r²SCAN predicts that Sn substituting for In in ScZr9In2 (space group P4/mmm) (1 in 4) has a DOS near EF (about ±0.4 eV) of 1.076 states/eV per atom.
r²SCAN+D4 gives an Al2NP(010) slab (space group #8) (film 8.7 angstroms in thickness) an E_vac − E_VBM of 5.49 eV.
HSE06 gives an yttrium-on-tungsten substitution (YW) in 2H-WTe2 (substituted fraction x = 1/8) (remark: doubtful) a net spin magnetization integrated over the cell of 1 μ_B.
r²SCAN predicts that VW2Ge3Si3 (space group #107) has a DOS near EF (about ±0.4 eV) of 0.265 states/eV per atom.
PBEsol predicts that the neutral hydrogen interstitial (H_i) in Mn2FeGa (space group #123) (supercell size: 32 atoms) has a DOS near EF (about ±0.4 eV) of 0.857 states/eV per atom, a spin polarization ratio near the Fermi energy of 13.87 %, a net spin magnetization integrated over the cell of 44.24 μ_B and a maximum spin magnetic moment on a single atom of 1.928 μ_B.
PBEsol predicts that a UV2O6(11-20) slab (space group #162) (film 4.9 angstroms in thickness) (remark: doubtful) has a DOS near EF (about ±0.2 eV) of 0.538 states/eV per atom and a spin polarization ratio near the Fermi energy of 34.25 %.
TM gives a HfZrN2O(100) slab (space group #107) (film 6.0 angstroms in thickness) (remark: doubtful: it includes the strain energy of another functional's geometry) an E_surf of 1.25 J/m^2.
r²SCAN+D3(BJ) gives a freestanding sheet of ZrVS2Se2 (space group #10) (2 ML) a mean NN distance of 2.479 Å, a geometric thickness (center to center of the outermost atoms) of 9.303 Å and a mean layer spacing of 6.004 Å.
LDA predicts that a neutral arsenic vacancy (VAs) in La8As3P3N (space group #166) (supercell size: 30 atoms) has a DOS near EF (about ±0.4 eV) of 0.583 states/eV per atom.
HSE06 gives a SnTe5(100) slab (space group #10) (film 21.9 angstroms in thickness) a DOS near EF (about ±0.2 eV) of 0.511 states/eV per atom.
HSE06 predicts that ordered Cs0.75Na0.25Te (space group #71) has a calculated lowest direct bandgap of 1.463 eV.
PBEsol predicts that InGa2As2Sb (space group Imm2) has a frequency of the lowest Γ-point optical mode (negative values denote imaginary frequencies) of 45.17 cm⁻¹.